Computed values

crystal & space group & case & theory & remark & result \\
\hline
hexagonal Fe$_{2}$SnGe & P-6m2, no. 187 & - & PBEsol & - & density of electronic states g(E) within roughly 0.4 eV on either side of the Fermi level 0.829 states/eV per atom; spin polarization ratio near the Fermi energy -41.09 %; largest atomic spin magnetic moment 1.582 μB \\
Sn2Si4C3Ge3 & P3m1 & - & rev-vdW-DF2 & - & density of electronic states g(E) within roughly 0.4 eV on either side of the Fermi level 0.194 states/eV per atom \\
monoclinic HfNb$_{3}$O$_{8}$ & C2/m, no. 12 & on the lattice of HfV3O8 & PBE & - & density of electronic states g(E) within roughly 0.4 eV on either side of the Fermi level 0.523 states/eV per atom \\
monoclinic Ag$_{3}$AlGa$_{2}$S$_{3}$Se$_{3}$ & Cm, no. 8 & - & r2SCAN+D3(BJ) & - & density of electronic states g(E) within roughly 0.4 eV on either side of the Fermi level 0.457 states/eV per atom \\
orthorhombic PtNi$_{2}$GeSi$_{2}$ & Pmm2, no. 25 & at 16 GPa & PBEsol & - & density of electronic states g(E) within roughly 0.4 eV on either side of the Fermi level 0.249 states/eV per atom \\
tetragonal HfZrNb$_{2}$O$_{8}$ & P-4m2, no. 115 & - & r2SCAN & doubtful & density of electronic states g(E) within roughly 0.4 eV on either side of the Fermi level 0.508 states/eV per atom \\
Mn$_{2}$YO$_{4}$ & R-3m & - & r2SCAN+rVV10 & - & density of electronic states g(E) within roughly 0.4 eV on either side of the Fermi level 0.293 states/eV per atom; spin polarization ratio near the Fermi energy 100 %; largest atomic spin magnetic moment 4.463 μB \\
hexagonal Pd$_{2}$Cd & P6$_{3}$/mmc, no. 194 & - & PBE & - & density of electronic states g(E) within roughly 0.4 eV on either side of the Fermi level 0.655 states/eV per atom \\
GaB5N4P2 & P3m1 & - & GFN1-xTB (tight binding) & - & density of electronic states g(E) within roughly 0.4 eV on either side of the Fermi level 0.171 states/eV per atom \\
tetragonal BaPbRu$_{2}$O$_{6}$ & P4/nbm, no. 125 & - & PBE & - & density of electronic states g(E) within roughly 0.4 eV on either side of the Fermi level 0.580 states/eV per atom; spin polarization ratio near the Fermi energy -12.70 %; largest atomic spin magnetic moment 0.799 μB \\
tetragonal LuCo$_{4}$P$_{2}$ & P4$_{2}$/mnm, no. 136 & - & PBEsol & - & density of electronic states g(E) within roughly 0.4 eV on either side of the Fermi level 0.982 states/eV per atom; VRH shear modulus G 112.0 GPa; isotropic Young's modulus in the Voigt–Reuss–Hill (VRH) scheme 287.9 GPa; C$_{11}$ 324.9 GPa; C$_{12}$ 171.8 GPa; C$_{13}$ 161.1 GPa \\
cubic Hf$_{4}$Ni$_{7}$Ge$_{6}$ & Im-3m, no. 229 & +4.5% biaxial strain in the (001) plane, other dimensions held & r2SCAN & - & density of electronic states g(E) within roughly 0.4 eV on either side of the Fermi level 0.736 states/eV per atom; average in-plane stress (tensile positive) 13.66 GPa \\